Calculated properties

Compound, Space group, Case, Method, Remark, Result, observed
wurtzite GaN, P63mc, Ca on Ga's site next to interstitial Li, HSE, shallow levels aren't counted, highest stable charge state 1 e; minimum stable charge 0 e, -
HgTe, P3221, "(11-20) surface, ending in Hg (out of 3 Hg) over 2 Te and 3 Hg, from the bulk band edges", HSE, -, E_vac − E_VBM 5.08 eV, HgTe (F-43m): ionisation energy 5.5 eV (photoelectric threshold)
monoclinic GeS₂ (germanium(IV) sulfide), "P2₁/c, no. 14", -, r2SCAN+rVV10, -, "interlayer d-spacing of the bulk 5.72 Å; d_min (interlayer, atom to atom) 3.46 Å", -
monoclinic Ca₂CoReO₆, "P2₁/c, no. 14", -, r²SCAN, -, Co-site μ_spin magnitude (incl. SOC) 2.52 μ_B; Re-site μ_spin magnitude (incl. SOC) 0.37 μ_B, -
In2Se3, Imm2, "Zn on In's site, in the growth that favours it most", r2SCAN+rVV10 with HSE06 band edges, further charges may be stable, "defect formation energy ΔH_D,q (q = 0, E_F = E_V) 0.64 eV; defect formation energy ΔH_D,q (q = -1, E_F = E_V) 1.15 eV", -
trigonal MnFeGe, "P3̄m1, no. 164", "(101̄0) slab, top layer FeGe, then 2 Mn", r²SCAN, -, local magnetic moment of the topmost Fe atoms 2.77 μ_B, -
Co2Al2Si, P-3m1, "(10-10) surface, ending in half a plane of Si over CoAl", r²SCAN, -, tensile surface stress τ averaged over in-plane directions 1.3 N/m, -
NiGa2O4, Imma, "(011) surface, ending in half a plane of Ni2Ga over O, from the bulk band edges", HSE, -, E_vac − E_VBM 5.75 eV, -
monoclinic Ba₂Ti₄O₉F₂, "C2/m, no. 12", "O_F, growth conditions giving the lowest defect formation energy", r2SCAN with HSE06 band edges, further charges may be stable, E_form (E_F at midgap) 1.13 eV, -
alpha-triphosphorus pentanitride, "C2/c, no. 15", "(1 0 0) slab, top layer PN₂, then PN, PN₂ and N, from the bulk band edges", HSE, -, conduction band minimum below the vacuum level 2.30 eV, -
wurtzite beryllia, "P6₃mc, no. 186", "Kᵢ migration, q=+1", HSE, -, migration barrier in the (0 0 1) plane 1.12 eV, -
Magnéli phase V₈O₁₅, -, "(0 0 1) slab, top layer O, then V₂O, O, O and O", r²SCAN, -, specific surface energy 1.10 J m-2, -